According to HSE, an atomically thin sheet of MoSeTe has a theoretical Eg of 1.68 eV.
At the SCAN level, KAsF6 (space group R-3) shows a theoretical Eg of 5.97 eV.
According to HSE06+D3(BJ)+SOC, CaIPSr (space group Pmm2) has a theoretical Eg of 1.46 eV.
According to revPBE+D3(BJ), GaInP2 (space group P3m1) has a theoretical Eg of 0.80 eV. Experiment gives Ga0.5In0.5P (alloy, F-43m) a band gap of 1.9 eV (298 K, direct, random alloy (disordered Ga/In)).
According to GGA-PBE, BInN2 (space group P3m1) has a theoretical Eg of 0.77 eV.
According to GGA-PBEsol, Al5Co4Ni (space group P4/m) (-3.6% biaxial strain parallel to (001)) has a theoretical Eg of 0.00 eV.
According to HSE06@PBE, AlO6Pb2Ta (space group P4/mmm) has a theoretical Eg of 2.82 eV.
According to rSCAN, perovskite KO3Ta (-1% biaxial strain parallel to (001)) has a theoretical Eg of 2.61 eV. Experiment gives unstrained KO3Ta (perovskite, Pm-3m) a band gap of 3.5 eV.
According to HSEsol, As4Ge3 (space group I-43d) (+1.6% biaxial strain in (001), no Poisson relaxation) has a theoretical Eg of 0.28 eV.
At the HSE06@PBE level, AsIn4P3 (space group Amm2) shows a theoretical Eg of 1.02 eV.
According to r²SCAN, CSi (space group Iba2) has a theoretical Eg of 0.95 eV. Experiment gives CSi (4H, P63mc) a band gap of 3.26 eV (indirect).
At the PBE+D3(BJ) level, LiHS (space group Pmc21) shows a theoretical Eg of 3.41 eV.
At the GGA-PBE level, half-Heusler PtSbSc (space group F-43m) shows a theoretical Eg of 0.63 eV.
At the HSE06@PBE level, Al2Ga3InN6 (space group P3m1) (-1% biaxial strain parallel to (11-20)) shows a theoretical Eg of 2.24 eV.
According to GGA-PBE, Ge2HfO8Zr (space group P-4m2) has a theoretical Eg of 0.97 eV.
According to HSE, an atomically thin sheet of B2NP has a theoretical Eg of 2.78 eV.